Simulation summary

fluorinated monoclinic HfO2(-111), with 18.3 F per nm², surface Hf atom (bonded to 4 F and 4 O; 2.2 Å below the adsorbate-free surface's top heavy atom) beside intact adsorbed NH3, coverage 0.76 per nm²; r²SCAN+rVV10 (remark: the surface is metastable, as it has a lower form; a bond of the surface opens); shortest Hf-F bond distance 1.91 Å; longest Hf–F bond length 2.21 Å; shortest Hf-O bond distance 2.10 Å; longest Hf–O bond length 2.39 Å